At the PET-OMAD-S (machine-learned potential) level, rock-salt HfC [Fm-3m] (-1% biaxial strain in the (001) plane) shows a frequency of the lowest Γ-point optical mode (negative values denote imaginary frequencies) of 388.8 cm^-1.

According to r²SCAN, CuAu-type NaBi (at p = 1 GPa) has a frequency of the lowest Γ-point optical mode (negative values denote imaginary frequencies) of 113.7 cm^-1.

At the GGA-PBE level, Al4AsPSb2 [Pm] shows a frequency of the lowest Γ-point optical mode (negative values denote imaginary frequencies) of 60.46 cm^-1.

According to SevenNet-l3i5 (machine-learned potential), CsBrF6 [R-3] has a frequency of the lowest Γ-point optical mode (negative values denote imaginary frequencies) of 45.95 cm^-1.